{"compound": "InSiS3", "space_group": "C2/m, no. 12", "system": "substitutional Cl impurity at the S site (Cl_S), 4i site at (0.31, 0, 0.11), under the growth conditions most favorable for the defect", "method": "r2SCAN+rVV10 with HSE06 band edges", "remark": "further charges may be stable", "formation energy at the VBM for charge state +1 [eV]": -0.73, "formation energy at the VBM for charge state -1 [eV]": 2.52}